Computed values

compound; space group; system; functional; remark; energy of substitution [eV]
lithium orthoniobate (Li3NbO4); I-43m; gallium atom occupying a niobium lattice site (Ga_Nb), 1 in 4; LDA; doubtful: it includes the strain energy of another functional's geometry; 8.30
In4Ga2Te3Se3; P3m1; bismuth atom occupying a tellurium lattice site (Bi_Te) (site 3 of 3), 1 in 9; SOGGA; doubtful: it includes the strain energy of another functional's geometry; 1.20
Cu3PS2Se2; Pmn2_1; antimony atom occupying a selenium lattice site (Sb_Se) (site 1 of 2), 1 in 8; PBEsol; -; 1.25
Zr4MoIn3; P4/mmm; Ta substituting for Zr (13-fold site), 1 in 16; WC; doubtful: it includes the strain energy of another functional's geometry; 0.38
Ni2Cu3Al3; P-62m; indium atom occupying an aluminum lattice site (In_Al), 1 in 9; LDA; doubtful: it includes the strain energy of another functional's geometry; 1.31
hafnium pentatelluride (HfTe5); Cmcm; sodium atom occupying a hafnium lattice site (Na_Hf), 1 in 6; PET-OMAD-S (machine-learned potential); doubtful: it includes the strain energy of another functional's geometry; 2.76
Mg2Zn4Se3Te3; Cm; bismuth atom occupying a tellurium lattice site (Bi_Te) (next to 4 Zn), 1 in 9; LDA; doubtful: it includes the strain energy of another functional's geometry; 1.81
orthorhombic platinum silicide; Pnma; molybdenum atom occupying a platinum lattice site (Mo_Pt), 1 in 16; r2SCAN+SOC; doubtful: it includes the strain energy of another functional's geometry; 0.63
VPd3; Pm-3m; silver atom occupying a vanadium lattice site (Ag_V), 1 in 8; PET-OMat-S (machine-learned potential); -; 0.25
CaMgY2; P4mm; tungsten atom occupying a calcium lattice site (W_Ca), 1 in 8; SG4; -; 2.96
Co4InSe8; I-4m2; phosphorus atom occupying a selenium lattice site (P_Se) (3-fold site), 1 in 16; r2SCAN; -; 0.40
RbNbS3; Cm; arsenic atom occupying a sulfur lattice site (As_S) (site 3 of 4), 1 in 18; PBEsol; -; 1.80
cesium hydrosulfide (CsHS); I4/m; chlorine atom occupying a sulfur lattice site (Cl_S), 1 in 8; MACE-MPA-0 (machine-learned potential); -; -0.69
TaMoS2Se2; -; iodine atom occupying a sulfur lattice site (I_S) (next to 2 Mo and 1 Ta) in a sheet, 1 in 12; HSE06; -; 0.32
CrWN2; Cm; aluminum atom occupying a chromium lattice site (Al_Cr), 1 in 8; HSE06; doubtful: it includes the strain energy of another functional's geometry; -0.33
PtNi3CuAl3; P4mm; iron atom occupying a platinum lattice site (Fe_Pt), 1 in 4; r2SCAN; -; 1.55
Ti4CrGa3; I4/mmm; Ta substituting for Ti, 1 in 16; PBEsol; -; 0.73
rutile-type iridium oxide; -; scandium atom occupying an iridium lattice site (Sc_Ir), 1 in 8; vdW-DF2; doubtful: it includes the strain energy of another functional's geometry; -6.89
Ni2Si; Pnma; Pt substituting for Ni (site 1 of 2), 1 in 16; r2SCAN; -; 0.08
MoCoGa; F-43m; rhenium atom occupying a molybdenum lattice site (Re_Mo), 1 in 8; PET-OMat-S (machine-learned potential); -; 0.64
Ti4AuZn; P4/mmm; W substituting for Ti (next to 8 Ti and 4 Zn), 1 in 16; PET-OMAD-S (machine-learned potential); -; 0.84
Zr3Fe2Cu2P4; P-3m1; tantalum atom occupying a zirconium lattice site (Ta_Zr) (next to 6 Cu and 6 P), 1 in 9; PET-OMat-S (machine-learned potential); -; 2.15
Ba2Pd3AgIn4; C222; Cd substituting for In (site 2 of 3), 1 in 12; BEEF-vdW; -; 0.17
Ruddlesden–Popper Sr3Ti2O7; I4/mmm; Re substituting for Sr (9-fold site), 1 in 12; r2SCAN+rVV10; -; 8.61
NiIn6; P4/mmm; lead atom occupying an indium lattice site (Pb_In) (site 3 of 3), 1 in 24; BEEF-vdW; doubtful: it includes the strain energy of another functional's geometry; 0.19
V6IrNi; Pm-3; cobalt atom occupying an iridium lattice site (Co_Ir), 1 in 4; PET-OMat-S (machine-learned potential); -; 1.28
MgZn5SSe5; Cm; gallium atom occupying a zinc lattice site (Ga_Zn) (site 1 of 5), 1 in 15; r2SCAN; doubtful; 1.63
orthorhombic potassium niobate; -; cesium atom occupying a potassium lattice site (Cs_K), 1 in 6; r2SCAN; -; 1.38
AgAlSTe; I2_12_12_1; iodine atom occupying a tellurium lattice site (I_Te), 1 in 8; WC; doubtful: it includes the strain energy of another functional's geometry; 0.81
TiAgZn6; P4/mmm; magnesium atom occupying a titanium lattice site (Mg_Ti), 1 in 4; r2SCAN+SOC; doubtful: it includes the strain energy of another functional's geometry; 1.00
alpha-iron disilicide; -; ruthenium atom occupying an iron lattice site (Ru_Fe), 1 in 8; LDA; -; 0.52
La2ScInO6; P21/c; Zr substituting for In, 1 in 4; WC; doubtful: it includes the strain energy of another functional's geometry; -3.66